Simulation summary

## free-standing (100) slab of polar orthorhombic (Pca21) Hf0.5Zr0.5O2 with 6 cation layers, polar axis c, Hf and Zr in alternate planes, with 2 × (O replaced by 2 F) on each face per 26 Å² cell
HSE06 on r2SCAN+rVV10 geometries results
remark: not checked against measurements; the bare film is only metastable
energy change from the bare film (per O replaced by 2 F, taking up HF and giving off H2O, negative if favorable): -2.022 eV
change in ionisation energy from the bare film (from the bulk band edge, mean of both faces): 1.65 eV

## free-standing (001) slab of polar orthorhombic (Pca21) ZrO2 with 6 cation layers, polar axis c, with 1 H2O taken up on each face and 1 × (H⁺ taken off on the positive face and H⁺ added on the negative face) per 27 Å² cell
r2SCAN on r2SCAN+rVV10 geometries results
remark: not checked against measurements; rough, as the bare film leaves this phase
energy change from the bare film (per cell, taking up H2O, negative if favorable): -2.457 eV

## substrate-free HfO2 film 6 cation layers thick, cut parallel to the (001) plane of the tetragonal P42/nmc crystal, indexed on a 3.6 × 3.6 × 5.2 Å cell, with 1 × (O replaced by 2 Cl) on each face per 25 Å² cell
HSE06 on r2SCAN+rVV10 geometries results
remark: not checked against measurements; the bare film is only metastable; it may have no barrier to the lower form; only metastable
energy change from the bare film (per O replaced by 2 Cl, taking up HCl and giving off H2O, negative if favorable): 0.049 eV
change in ionisation energy from the bare film (from the bulk band edge, mean of both faces): 0.96 eV